InGaZnO$_4$ in the amorphous state, In atom (neighbours O at 2.04, 2.04, 2.12 and 2.15 Å; nearest metal Ga at 2.94 Å; 2.48 Å from the defect) at an O vacancy (charge +2; the missing O was bonded to 2 In and 2 Zn; nearest metals Zn at 2.0 Å, In at 2.2 Å, In at 2.5 Å, Zn at 2.6 Å and Ga at 3.1 Å) | r²SCAN ΔSCF (remark: not checked against measurements; a learned potential made the glass; includes a lasting rearrangement of the glass; without the cell's charged background, about 0.2 eV higher per unit of positive charge) | XPS chemical shift ΔE$_b$ of the In 3d level relative to its mean in the defect-free film: 0.84 eV